DFT results

r2SCAN predicts that LaSc2S4 (lanthanum scandium sulfide) [Pnma, no. 62] has a ΔHf of -2.32 eV atom⁻¹.

r2SCAN+rVV10 predicts that the (11-20) surface of Ta4Nb4Ru [R3] has a surface formation energy of 3.03 J/m2.

r2SCAN+DMFT at 600 K, paramagnetic, with an assumed rate for phonons predicts that CrTi4N5 (chromium titanium nitride) [I4/m, no. 87] (double counting: following, bands: r2scan, kelvin: 600) (remark: with mostly assumed scattering) has a DMFT-calculated specific electrical resistance at 600 K of 67 micro-ohm cm.

r2SCAN+rVV10 predicts that the (100) surface of Ca3Sn2O7 [Cmc21] has a surface formation energy of 1.12 J/m2.

r2SCAN+rVV10 predicts that AsS6Sb3 [Pmc21, no. 26] has a computed Kane energy parameter of the lowest vertical band-to-band transition of 0.11 eV.

r2SCAN gives intermetallic NaAg3Al2 [P6/mmm, no. 191] a bulk elastic modulus of 72 GPa.

r2SCAN predicts that CaSc2Te4 (calcium scandium telluride) [C2/m, no. 12] has a mean atomic volume of 32.0 Å³/atom.

isotropic Eliashberg theory in PBEsol predicts that Ba2Zn6Ge3 [P-62m] has a superconducting Tc within the isotropic approximation to Eliashberg theory of 0.9 K.

r2SCAN predicts that B2 ScIr [Pm-3m] has a bulk resistivity times mean free path, ρ0λ of 29.4 10⁻¹⁶ Ω m², a ρλ along the best axis of 29.4 10⁻¹⁶ Ω m², a product of bulk resistivity and mean free path along the least favourable axis of 29.4 10⁻¹⁶ Ω m² and a transport spin polarization (negative if minority spins dominate) of 0.00 %.

r2SCAN+rVV10, from the optical spectrum predicts that AgMg3Se4 (silver magnesium selenide) [Pm-3m, no. 221] has a plasma frequency of the conduction electrons of 3.29 eV.

r2SCAN gives BS3Sm [Pna21, no. 33] (remark: 4f moments left out) a net magnetization of 0.00 μB/atom.

r2SCAN gives intermetallic Zr2Co2Ga [Immm, no. 71] a modulus of rigidity of 55 GPa and a Young's modulus of 147 GPa.

r2SCAN, with independent particles predicts that intermetallic BaPtSn2 [Cmcm, no. 63] has an imaginary part of the film's refractive index at 193 nm of 2.01 and a Re(ñ) of the film at 193 nm of 1.39.

r2SCAN predicts that Tl3BiTe (thallium bismuth telluride) [P21/m, no. 11] has a bulk elastic modulus of 19 GPa.

r2SCAN0, of the electrons alone, at long wavelengths gives Cd3BeTe4 (cadmium beryllium telluride) [P-43m, no. 215] an optical birefringence of 0.000 and a refractive index of 2.579.

Boltzmann equation in PBEsol gives CuPdS3Sb [P212121, no. 19] (temperature: 300) an average lattice thermal conductivity at 300 K from the Boltzmann transport equation (PBEsol) of 2.50 W m-1 K-1, a smallest principal value of the PBEsol BTE lattice thermal conductivity tensor at 300 K of 1.99 W m-1 K-1, a lattice thermal conductivity anisotropy κ_max/κ_min at 300 K (PBEsol, BTE) of 1.66, a PBEsol-BTE average phonon linewidth normalized by frequency at 300 K of 1.37 % and a ratio of off-diagonal to total phonon thermal conductivity at 300 K in a PBEsol BTE calculation of 5.57 %.

an independent-particle absorption spectrum (r2SCAN, shifted to G0W0's gap) predicts that Sc2HfO5 [Cmcm] (gap: G0W0, wavelength: 355, thickness: 500) has a computed absorption onset offset E_onset − Eg of 0.07 eV, a real part of the complex refractive index at 355 nm of 1.93 and a 355 nm birefringence of 0.035.

r2SCAN gives intermetallic Sr2Ag5Cd5 [Cmmm, no. 65] an electrical resistivity of a square nanowire 8 nm wide at 300 K (r2SCAN) of 20.0 micro-ohm cm.

r2SCAN+rVV10 predicts that PtSbSi [Pbca, no. 61] has a computed band gap of 0.21 eV.

HSE06 predicts that CrLaOS2 [Pnma, no. 62] has a computed band gap of 2.05 eV.

HSE06 predicts that LaN2P [C2/c, no. 15] has a net magnetization of 0.00 μB/atom.

r2SCAN+rVV10 gives the (1 0 0) face of Nb2O13Se4 [Pc, no. 7] (remark: may be polar) a surface formation energy of 1.15 J/m2.

r2SCAN+U predicts that BaMn2O4 (barium manganese oxide) [P21/c, no. 14] has a maximum local magnetic moment of 3.23 Bohr magnetons, a saturation magnetization of 0.00 T and an E(lowest non-FM order) − E(FM) of -79 meV per magnetic atom.

Boltzmann equation in r2SCAN predicts that BaSb2O6 [P-31m] has a wave-like tunneling fraction of the lattice thermal conductivity at 300 K from the Boltzmann transport equation with r2SCAN of 2.28 %, a r2SCAN Boltzmann-transport lattice thermal conductivity anisotropy (highest/lowest direction) at 300 K of 2.67, a minimum principal component of κph(300 K) from the BTE at the r²SCAN level of 3.98 W m-1 K-1, a mean relative phonon linewidth at 300 K (BTE, r2SCAN) of 0.92 % and a mean phonon thermal conductivity at 300 K calculated with the r2SCAN functional of 8.42 W m-1 K-1.

r2SCAN predicts that Y3ZrO (yttrium zirconium oxide) [Pm-3m, no. 221] has a net magnetization of 0.00 μB/atom.

r2SCAN gives ScRuB2 (scandium ruthenium boride) [Pnma, no. 62] a modulus of rigidity of 126 GPa and a Young's modulus of 318 GPa.

r2SCAN predicts that MgSeTeZn [R3m, no. 160] has a κL along the highest-κ direction at 300 K (r2SCAN, BTE) of 15.22 W m-1 K-1.

r2SCAN predicts that the (1 0 1) face of La2ZrO5 (lanthanum zirconium oxide) [Pnma, no. 62] has a surface formation energy of 0.96 J/m2.

r2SCAN with the gap of HSE06, with independent particles predicts that K2GeAs2 [Ibam] has an imaginary part of the film's refractive index at 532 nm of 0.39 and a Re(ñ) of the film at 532 nm of 3.04.

r2SCAN predicts that intermetallic CaMg4Ag2 [P42/mnm, no. 136] has a ΔHf of -0.18 eV atom⁻¹.

r2SCAN+rVV10 predicts that As2Sn2Te5 [P-3m1, no. 164] has a theoretical density of 6.42 g/cm3, an E_hull (compound itself excluded from the hull) of 34 meV atom⁻¹ and a cohesive energy of 2.94 eV atom⁻¹.

HSEsol predicts that Bi2TiO5 (bismuth titanium oxide) [Cmc21, no. 36] has a computed minimum direct energy gap of 3.87 eV, a computed band-gap energy (incl. SOC) of 3.61 eV, a theoretical density of 7.50 g/cm3 and an E_hull (compound itself excluded from the hull) of 20 meV atom⁻¹.